With r²SCAN, we obtain for monoclinic Mg₂ZnHg₉S₆Te₆ (#8) an average first-shell bond length around the Zn site of 2.333 Å.

With r²SCAN+D3(BJ), we obtain for monoclinic Zn₂SO₄ (#13) an average first-shell bond length around the Zn site of 2.081 Å.